DFT results

PBEsol predicts that hexagonal niobium boride NbB2 [No. 191] (at the lattice parameters of CrB2) (remark: without LO-TO splitting) has a top zone-centre optical mode of 1014 cm⁻¹.

PET-OMat-S (machine-learned potential) predicts that tetragonal CuAl3As2Se2 [No. 115] (remark: without LO-TO splitting) has a top zone-centre optical mode of 386 cm⁻¹.

EAM (force field) predicts that cubic Zr3Ni intermetallic [No. 223] (remark: without LO-TO splitting) has a top zone-centre optical mode of 335 cm⁻¹.

PBEsol gives rhombohedral lead cadmium telluride Pb3CdTe4 [No. 166] (remark: without LO-TO splitting) a top zone-centre optical mode of 119 cm⁻¹.

PBEsol gives ZnPo [F-43m] (remark: without LO-TO splitting) a top zone-centre optical mode of 160 cm⁻¹.

PBEsol predicts that cubic NbCu3 intermetallic [No. 225] (remark: without LO-TO splitting) has a top zone-centre optical mode of 240 cm⁻¹.

MACE-MPA-0 (machine-learned potential) gives tetragonal BaAu3Ga intermetallic [No. 107] (remark: without LO-TO splitting) a top zone-centre optical mode of 158 cm⁻¹.

SG4 predicts that rhombohedral silver gold sulfide Ag3AuS2 [No. 155] (remark: without LO-TO splitting) has a top zone-centre optical mode of 348 cm⁻¹.

HSE06 gives orthorhombic TiPt3Cu2 intermetallic [No. 65] (remark: without LO-TO splitting) a top zone-centre optical mode of 244 cm⁻¹.

GAM gives Cs2US4 [I4/mmm] (remark: without LO-TO splitting) a top zone-centre optical mode of 324 cm⁻¹.

PBEsol gives CaAgSn2 [P4/nmm] (remark: without LO-TO splitting) a top zone-centre optical mode of 200 cm⁻¹.

PET-OMAD-S (machine-learned potential) gives La5Y3Sb8 [R-3m] (remark: without LO-TO splitting) a top zone-centre optical mode of 143 cm⁻¹.

SevenNet-0 (machine-learned potential) predicts that MgLa2SiSe6 [R-3] (remark: without LO-TO splitting) has a top zone-centre optical mode of 258 cm⁻¹.

PBEsol gives tetragonal Ba2Mg2AsSbF2 [No. 99] (remark: without LO-TO splitting) a top zone-centre optical mode of 300 cm⁻¹.

PBEsol predicts that NbAgSi2 [P4/nmm] (remark: without LO-TO splitting) has a top zone-centre optical mode of 376 cm⁻¹.

SevenNet-l3i5 (machine-learned potential) gives monoclinic chromium carbide Cr6C5 [No. 12] (remark: without LO-TO splitting) a top zone-centre optical mode of 746 cm⁻¹.

PET-OMat-S (machine-learned potential) predicts that monoclinic Co2Pd8Ga intermetallic [No. 12] (remark: without LO-TO splitting) has a top zone-centre optical mode of 217 cm⁻¹.

SevenNet-l3i5 (machine-learned potential) predicts that MnCo3Te2Se2 [Cmm2] (remark: without LO-TO splitting) has a top zone-centre optical mode of 311 cm⁻¹.

PET-OMat-S (machine-learned potential) predicts that orthorhombic barium samarium germanide BaSmGe2 [No. 63] (remark: without LO-TO splitting) has a top zone-centre optical mode of 184 cm⁻¹.

MACE-MPA-0 (machine-learned potential) predicts that tetragonal Mn4Co3Ni intermetallic [No. 139] (remark: without LO-TO splitting) has a top zone-centre optical mode of 272 cm⁻¹.

PET-OMat-S (machine-learned potential) gives orthorhombic cobalt nickel boride CoNi7B4 [No. 35] (remark: without LO-TO splitting) a top zone-centre optical mode of 557 cm⁻¹.

EAM (force field) predicts that orthorhombic Ta5Mo intermetallic [No. 65] (remark: without LO-TO splitting) has a top zone-centre optical mode of 194 cm⁻¹.

PBEsol predicts that tetragonal lanthanum palladium antimonide LaPd6Sb [No. 123] (remark: without LO-TO splitting) has a top zone-centre optical mode of 184 cm⁻¹.

PET-OMAD-S (machine-learned potential) gives hexagonal yttrium titanium nitride YTi3N4 [No. 194] (remark: without LO-TO splitting) a top zone-centre optical mode of 609 cm⁻¹.

PBEsol predicts that tetragonal Cs2TeCl4Br2 [No. 139] (remark: without LO-TO splitting) has a top zone-centre optical mode of 264 cm⁻¹.

r2SCAN gives tetragonal yttrium cobalt antimonide Y2Co5Sb2 [No. 123] (remark: doubtful; without LO-TO splitting) a top zone-centre optical mode of 260 cm⁻¹.

PBEsol predicts that tetragonal GdLa2O4Cl [No. 123] (remark: without LO-TO splitting) has a top zone-centre optical mode of 543 cm⁻¹.

EAM (force field) predicts that monoclinic Ni3Cu2Al intermetallic [No. 12] (remark: doubtful; without LO-TO splitting) has a top zone-centre optical mode of 315 cm⁻¹.

PBEsol predicts that HfPd4In3 [R-3m] (remark: without LO-TO splitting) has a top zone-centre optical mode of 159 cm⁻¹.

SevenNet-l3i5 (machine-learned potential) predicts that monoclinic Ga4AlBP4Sb2 [No. 8] (remark: without LO-TO splitting) has a top zone-centre optical mode of 560 cm⁻¹.

MACE-MPA-0 (machine-learned potential) gives orthorhombic TiNb6Pb intermetallic [No. 38] (remark: without LO-TO splitting) a top zone-centre optical mode of 229 cm⁻¹.

PET-OMAD-S+D3(BJ) (machine-learned potential) predicts that monoclinic C2N4O4S3 [No. 15] (at 1.5 GPa) (remark: without LO-TO splitting) has a top zone-centre optical mode of 1552 cm⁻¹.